amorphous gallium zinc oxide with an atomic Ga:Zn ratio of 2:1, O atom (bonded to 2 Ga and 1 Zn at 1.84 to 1.93 Å), pristine, quenched model 4 / LAK on r²SCAN geometries (remark: such values missed their lab check; a learned potential made the glass) / C_Q(¹⁷O): 5.19 MHz
amorphous phase of In-Ga-Zn-O with 10:1:1 cation stoichiometry, O atom (bonded to 2 In and 2 Zn; 3.07 Å from the defect) at an O vacancy with one H 3.6 Å away (charge -1; as H on metal; the missing O was bonded to 3 In and 1 Zn; the metals nearest to the vacant site are In at 1.7 Å, In at 2.0 Å, In at 2.3 Å, In at 3.5 Å and In at 3.9 Å) / HSE06 on r²SCAN geometries (remark: such values missed their lab check; a learned potential made the glass; it may ionize in a larger cell; metals trap two of the electrons, and in HSE06 such forms are almost never as stable as charge +1) / C_Q(¹⁷O): 1.18 MHz
amorphous indium zinc oxide with an atomic In:Zn ratio of 1:1, O atom (bonded to 1 In and 3 Zn; 2.94 Å from the defect) at an O vacancy holding one H (charge +1; as H on metal; the missing O was bonded to 3 In; nearest metals In at 1.9 Å, In at 2.3 Å, In at 2.6 Å, Zn at 3.3 Å and Zn at 3.3 Å) / HSE06 on r²SCAN geometries (remark: such values missed their lab check; a learned potential made the glass; includes a lasting rearrangement of the glass) / C_Q(¹⁷O): 2.19 MHz
amorphous indium gallium oxide with an atomic In:Ga ratio of 1:2, O atom (bonded to 1 In and 2 Ga; 2.56 Å from the defect) at interstitial H (charge -1; as a hydroxyl; nearest metals Ga at 2.4 Å, Ga at 2.6 Å, In at 2.7 Å, Ga at 2.9 Å and In at 2.9 Å) / HSE06 on r²SCAN geometries (remark: such values missed their lab check; a learned potential made the glass; metals trap two of the electrons, and in HSE06 such forms are almost never as stable as charge +1; includes a lasting rearrangement of the glass) / C_Q(¹⁷O): 5.96 MHz
amorphous In2O3, O atom (bonded to 4 In; 2.55 Å from the defect) at interstitial H (charge +1; as a hydroxyl; nearest metals In at 2.4 Å, In at 2.6 Å, In at 2.7 Å, In at 2.9 Å and In at 3.0 Å) / HSE06 on r²SCAN geometries (remark: such values missed their lab check; a learned potential made the glass) / C_Q(¹⁷O): -1.63 MHz
amorphous indium gallium oxide with an atomic In:Ga ratio of 2:1, O atom (bonded to 2 In and 1 Ga; 2.72 Å from the defect) at an O vacancy (charge +2; the missing O was bonded to 2 In and 2 Ga; nearest metals In at 1.8 Å, Ga at 2.1 Å, In at 2.2 Å, Ga at 2.6 Å and Ga at 3.4 Å) / LAK on r²SCAN geometries (remark: such values missed their lab check; a learned potential made the glass; includes a lasting rearrangement of the glass) / C_Q(¹⁷O): 4.02 MHz
amorphous In-Ga-Zn oxide (In:Ga:Zn = 2:1:1), O atom (bonded to 2 In, 1 Ga and 1 Zn; 4.00 Å from the defect) at an O vacancy with one H 2.2 Å away (charge -1; as H on metal; the missing O was bonded to 1 In and 2 Ga; the metals nearest to the vacant site are Ga at 1.0 Å, Ga at 1.8 Å, In at 2.7 Å, In at 3.0 Å and Zn at 3.4 Å) / r²SCAN (remark: such values missed their lab check; a learned potential made the glass; metals trap two of the electrons, and in HSE06 such forms are almost never as stable as charge +1) / C_Q(¹⁷O): -1.15 MHz / asymmetry parameter η of the electric field gradient tensor: 0.67
amorphous phase of In-Ga-Zn-O with 2:1:3 cation stoichiometry, O atom (bonded to 2 Ga and 1 Zn; 4.00 Å from the defect) at an O vacancy (charge +2; the missing O was bonded to 2 In and 2 Zn; nearest metals Zn at 2.1 Å, In at 2.3 Å, In at 2.3 Å, Zn at 2.4 Å and Zn at 3.5 Å) / LAK on r²SCAN geometries (remark: such values missed their lab check; a learned potential made the glass) / C_Q(¹⁷O): 4.61 MHz